Formula & Space group & Case & Theory & Remark & E$_{form}$ [eV/atom] \\
\hline
Zr$_{2}$HfTaGe$_{4}$ & Pmmm & (2,2) superlattice & GGA-PBE & - & -0.42 \\
ordered TiTa$_{0.5}$Nb$_{0.5}$SiGe & Pmm2 & (1,1) superlattice & RPBE & doubtful: it includes the strain energy of another functional's geometry & -0.31 \\
Ti2AlSb & Pmmm & - & SCAN & doubtful: it includes the strain energy of another functional's geometry & -0.38 \\
Cd$_{2}$ZnSeSTe & Pmm2 & (1,1) superlattice & GGA-PBE & - & -0.56 \\